a (112̄0)-oriented AlBN₂ surface (P3m1) (10.0 Å film) was studied in PBEsol, where its surface energy per unit area equals 1.0 J/m².

Within PBE, a (110)-oriented ordered CsAuBr₁.₅Cl₁.₅ surface (Fmm2) (8.0 Å film) is found to have a surface energy per unit area of 0.1 J/m².

Measurements on Cu (Fm-3m) find a mean surface energy of 1.65 J/m² (solid-vapour). Within EAM (force field), a (0001)-oriented 4H-Cu surface (10.5 Å film) is found to have a surface energy per unit area of 1.2 J/m².

a (010)-oriented NbAs₂ surface (C2/m) (6.8 Å film) was studied in SevenNet-0 (machine-learned potential), where its surface energy per unit area equals 1.3 J/m².

a (010)-oriented NaMnH₄ surface (Cmmm) (10.2 Å film) was studied in PBE (remark: doubtful: it includes the strain energy of another functional's geometry), where its surface energy per unit area equals 0.1 J/m².

a (100)-oriented VMoNi₄ surface (C2/m) (4.2 Å film) was studied in PBE, where its surface energy per unit area equals 2.2 J/m².

Within PBEsol, a (112̄0)-oriented CoNiSi₄ surface (R3̄m) (3.8 Å film) is found to have a surface energy per unit area of 1.7 J/m².

a (101̄0)-oriented wurtzite CdTe surface (12.1 Å film) was studied in r²SCAN+D4, where its surface energy per unit area equals 0.3 J/m².

The (100) surface of Ti5VN6 (C2/m) (12.6 Å film) was studied in LDA, where its surface energy per unit area equals 1.6 J/m².

a (112̄0)-oriented ordered InAs₀.₅Sb₀.₅ surface (R3̄m) (4.1 Å film) was studied in MACE-MPA-0 (machine-learned potential), where its surface energy per unit area equals 0.3 J/m².

Within SevenNet-0 (machine-learned potential), the (010) surface of ZrTiO4 (P21/m) (7.7 Å film) is found to have a surface energy per unit area of 0.5 J/m².

The (110) surface of MnFePdNi (P4mm) (7.6 Å film) was studied in PW91 (remark: doubtful: it includes the strain energy of another functional's geometry), where its surface energy per unit area equals 1.8 J/m².

The (10-10) surface of wurtzite ZnO (P63mc) (8.4 Å film) was studied in PBEsol, where its surface energy per unit area equals 1.0 J/m².

Measurements on SiC (phase not stated) find a mean surface energy of 2.8 J/m² (ceramic). a (100)-oriented SiC surface (Ama2) (5.7 Å film) was studied in r2SCAN (remark: doubtful: it includes the strain energy of another functional's geometry), where its surface energy per unit area equals 0.0 J/m².

Within PET-OMat-S (machine-learned potential), a (010)-oriented Ga₃PSb₂ surface (Imm2) (6.3 Å film) is found to have a surface energy per unit area of 0.5 J/m².

a (111)-oriented IrSn₂ surface (Fm3̄m) (14.7 Å film) was studied in PBEsol, where its surface energy per unit area equals 0.9 J/m².